When Pd2Te3 (R-3m) is calculated with optPBE-vdW, the mean density of states in a window of roughly ±0.2 eV centred on E_F is 0.413 states/eV per atom.
When the (010) facet of Ca₂CuGe₂ (No. 12) (6.5 Å thick) is calculated with PET-OMAD-S (machine-learned potential), the E_surf is 1.0 J/m^2.